Rb2Te5 (space group C2/m), (110) surface, 20.2 Å film
functional: r2SCAN+SOC
remark: doubtful: it includes the strain energy of another functional's geometry
surface energy per unit area: 0.14 J m⁻²

AsGa₃NP (space group #44)
functional: HSE06
volume per atom: 17.7 Å³/atom

PtPd4Se8 (space group R-3m), Mo substituting for Pd (site 1 of 2), 25% Mo
functional: HSE12s
density of states within about 0.4 eV of the Fermi energy: 0.366 states/eV per atom

wurtzite-derived BeN₂Si, Ag dopant on a Be site, site fraction 1/8
functional: r2SCAN
total magnetization of the cell: 1 μ_B
largest on-site spin moment: 0.293 μ_B

La₄PPdS₂ (space group #10)
functional: MS1
volume per atom: 26.8 Å³/atom

As₂Pd₇Te₂Zn (space group #12)
functional: HSE06
density of states within about 0.4 eV of the Fermi energy: 0.328 states/eV per atom

CoCu₂Zr (space group #139)
functional: PET-OMat-S (machine-learned potential)
VRH shear modulus G: 48.69 GPa
aggregate Young's modulus Y (VRH): 131.5 GPa
C11: 192.1 GPa
C12: 153.8 GPa
C13: 105.9 GPa
C33: 207.8 GPa

AuRuZn₂ (space group #123)
functional: HSE12s
density of states within about 0.4 eV of the Fermi energy: 0.273 states/eV per atom

In₃Mg₄ (space group #176), Pb dopant on a Mg site (next to 9 In and 3 Mg), site fraction 1/16
functional: AM05
remark: doubtful: it includes the strain energy of another functional's geometry
energy of substitution: 0.39 eV

AgCaSr(100) slab (space group #107), 9.5 Å thick
functional: r2SCAN+rVV10
density of states within about 0.2 eV of the Fermi energy: 0.810 states/eV per atom

3R-MoS₂ (space group #160), Rh dopant on a Mo site, 7.69% Rh doping
functional: r2SCAN+D3(BJ)
lattice parameter a: 3.186 Å
unit cell dimension c: 18.34 Å
mean dopant–neighbour distance over the 6 closest atoms: 2.391 Å
volumetric strain based on volume per atom: 0.371 %

CaMo₂O₆ (space group #12)
functional: PBEsol
formation energy per atom: -2.22 eV/atom

Au₃Cu₅In (space group #44)
functional: PET-MAD-S 1.6 (machine-learned potential)
VRH shear modulus G: 31.99 GPa
aggregate Young's modulus Y (VRH): 88.23 GPa
highest Gamma-point phonon wavenumber of the calculated cell: 178.2 1/cm
mixing energy relative to Cu₈In and Au₈In in the I4/mmm structure: -18.96 meV per atom
Poisson's ratio (Hill): 0.379
polycrystalline longitudinal sound velocity: 3.572 km s⁻¹

IrO2 (space group P42/mnm)
functional: PBEsol
density of states within about 0.2 eV of the Fermi energy: 0.483 states/eV per atom

Au₂CaMg(10-10) slab (space group #166), 9.4 Å thick
functional: r2SCAN+SOC
density of states within about 0.2 eV of the Fermi energy: 0.404 states/eV per atom

B₂LuO₆Sc (space group #148)
functional: PBEsol
mean clamped-ion dielectric constant: 3.724
mean long-wavelength refractive index: 1.930
double refraction (ne − no): -0.096

P₃Pd₄SbSr₂ (space group #115), Pb dopant on a Sb site, site fraction 1/4
functional: rMS-RPBEl
remark: doubtful: it includes the strain energy of another functional's geometry
energy of substitution: 0.84 eV

ZrCoSi2 (space group Immm), V substituting for Zr (14-fold site), 1 in 8
functional: PBEsol
remark: doubtful: it relaxed to a cell whose proportions differ from the given one's by over 8%
energy of substitution: 2.84 eV

HfLaP₂ (space group #166), neutral P vacancy, 28-atom cell, chemical potentials of the pure elements
functional: r2SCAN
E_f: 3.73 eV

AuCrTe₂ (space group #166)
functional: SevenNet-0 (machine-learned potential)
volume per atom: 29.4 Å³/atom

Y6AsSe5 (space group C2/m)
functional: PET-OMAD-S (machine-learned potential)
bulk modulus: 84 GPa

InNb₁₅ (space group #221), neutral In-on-Nb antisite defect (site 3 of 4), simulation box of 32 atoms
functional: r2SCAN+D3(BJ)-ATM
density of states within about 0.4 eV of the Fermi energy: 1.019 states/eV per atom

FeCo2NiB4 (space group Pm), Al substituting for B (site 3 of 4), 1 in 16
functional: HSE06
density of states within about 0.4 eV of the Fermi energy: 0.089 states/eV per atom

GaIn₅Y₆ (space group #12), neutral Y-on-In antisite defect (site 2 of 3), simulation box of 36 atoms
functional: r2SCAN
mean radial shift ⟨Δr⟩ of the defect's first neighbours (negative if inward): -0.019 Å
largest displacement of a host atom: 0.296 Å